Simulation summary

* Ta3GeSi5 (C2): PET-OMat-S (machine-learned potential) (remark: without LO-TO splitting) maximum zone-center phonon frequency (no LO-TO splitting) 395 cm^-1
* BN (P-6m2), neutral H_i, 36-atom cell: r²SCAN+rVV10 M_tot per cell 0.998 Bohr magnetons, largest on-site spin moment 0.091 Bohr magnetons
* SrCaNi4As4 (C2/m), (010) surface, 6.1 Å film: DFT-PBEsol near-Fermi-level density of states (DOS, window half-width ≈ 0.2 eV) 0.596 states/eV per atom
* rutile GeO2, (001) slab, 5.8 Å film: DFT (LDA) specific surface energy 1.6 J/m²
* SnGe10Si (Pm), neutral Va_Ge (site 7 of 10), 24-atom cell: GFN1-xTB (tight binding) near-Fermi-level density of states (DOS, window half-width ≈ 0.4 eV) 0.301 states/eV per atom
* ordered Mg0.75Zn0.25O (P4/mmm), (110) slab, 4.2 Å film: DFT-PBEsol mean nearest-neighbor separation 2.100 Å, film thickness measured between the outermost atomic centers 2.258 Å, minimum interatomic distance 2.095 Å
* Hf2Ga (I4/mcm): DFT-PBEsol (remark: doubtful: it includes the strain energy of another functional's geometry) formation enthalpy -0.4 eV/atom
* rutile HfO2 (P4_2/mnm), neutral Va_Hf, 24-atom cell: LAK theoretical maximum gap around the Fermi energy 3.741 eV, theoretical HOMO-LUMO energy gap ΔE_HL 0.000 eV; vs expt.: undoped HfO2 (phase not stated): band gap = 5.68 eV (approximate value)